## low-density a-InGaZnO4 (ρ = 4.75 g/cm³), O atom (bonded to 1 In, 1 Ga and 2 Zn; 2.98 Å from the defect) at an O vacancy holding two H (charge 0; as two H on metals; the missing O was bonded to 1 Ga and 2 Zn; nearest metals Ga at 1.8 Å, Zn at 2.0 Å, Zn at 2.8 Å, In at 2.9 Å and Ga at 3.7 Å)
r2SCAN results
remark: not checked against measurements; a learned potential made the glass; with the core hole its sign may differ
initial-state chemical shift of the O 1s binding energy from its mean in the defect-free film: 0.64 eV
O 1s BE shift (initial state only, same atom, defective minus pristine): -0.11 eV